Within HSE06, sulfur incorporated on the tantalum site in amorphous Ta–O (28.6 at.% Ta and 71.4 at.% O) (avg. over sites) (remark: this method missed its lab check; a learned potential made the glass) is found to have a vertical level above valence band (charge 0 to -1) of 3.55 eV, a vertical level below conduction band (charge 0 to -1) of 1.34 eV, a vertical level above valence band (charge -1 to 0) of 0.32 eV and a vertical level below conduction band (charge -1 to 0) of 4.53 eV.